Computed values

CaCl2-type germanium oxide (space group Pnnm), nitrogen incorporated on the oxygen sublattice, -1% (100) epitaxial strain, dopant fraction 1/16 by SCAN -> theoretical HOMO-LUMO gap 1.635 eV
CoNiSi$_{2}$, (110) film, ~9 Å thick ({110} of the parent tetragonal lattice), outermost Co replaced by Fe by PBEsol -> density of states N(E) averaged over approximately E$_{F}$ ± 0.2 eV 0.731 states/eV per atom, spin polarisation near the Fermi level -30.12 %, maximum local spin moment 1.278 Bohr magnetons